First-principles data

| compound | symmetry | functional | result |
|---|---|---|---|
| Zn<sub>6</sub>Au<sub>5</sub>Ni | Immm, orthorhombic | r2SCAN | average Bader volume of Ni 13.3 Å^3; average Bader volume of Au 19.6 Å^3; average Bader volume of Zn 11.3 Å^3 |
| half-Heusler GaPtTa | - | r2SCAN | average Bader volume of Ta 14.8 Å^3; average Bader volume of Pt 24.7 Å^3; average Bader volume of Ga 15.0 Å^3 |
| ZrPa<sub>2</sub>Sr<sub>3</sub>N<sub>6</sub> | C2/m, monoclinic | r2SCAN | average Bader volume of Sr 17.4 Å^3; average Bader volume of Pa 17.3 Å^3; average Bader volume of Zr 12.5 Å^3; average Bader volume of N 15.4 Å^3 |
| SnCsI<sub>3</sub> | Pnma, orthorhombic | r2SCAN+rVV10 | average Bader volume of Cs 41.5 Å^3; average Bader volume of Sn 24.5 Å^3; average Bader volume of I 52.9 Å^3 |
| C17H13ClCuN4O4 | P-1 | r2SCAN+rVV10 | average Bader volume of Cu 10.6 Å^3; average Bader volume of C 9.7 Å^3; average Bader volume of O 16.5 Å^3; average Bader volume of N 10.8 Å^3; average Bader volume of H 5.8 Å^3; average Bader volume of Cl 34.4 Å^3 |
| Mg4Ga2Sn3 | P-1 | r2SCAN | average Bader volume of Mg 7.4 Å^3; average Bader volume of Ga 29.6 Å^3; average Bader volume of Sn 38.5 Å^3 |
| BaGaIrO6 | P312 | r2SCAN | average Bader volume of Ba 25.7 Å^3; average Bader volume of Ga 7.1 Å^3; average Bader volume of Ir 10.4 Å^3; average Bader volume of O 14.9 Å^3 |
| MnCrYSi<sub>2</sub> | I-4m2, tetragonal | r2SCAN | average Bader volume of Y 15.2 Å^3; average Bader volume of Cr 13.3 Å^3; average Bader volume of Mn 14.0 Å^3; average Bader volume of Si 20.9 Å^3 |